Computed values

We ran LDA on GaAlP2 (space group P3m1) and found that its elastic modulus C33 is 185.6 GPa and its elastic modulus C44 is 39.83 GPa.
When BaBrI (space group #156) is calculated with LDA, the elastic modulus C33 is 12.07 GPa and the elastic modulus C44 is 5.67 GPa.